Computed values

We ran rev-vdW-DF2 on the H adatom on O-precovered, Si-terminated Mo3Si(110) (5.9 O/nm²) (1.35 nm² of surface per periodic cell) and found that its closest H(ads)–Si(surf) contact is 1.51 Å.
We ran rev-vdW-DF2 on SiH3SiH2 on a NiSi(010) surface terminated by both Ni and Si atoms (indexed with b < a < c) and found that its closest H(ads)–Si(surf) contact is 1.66 Å.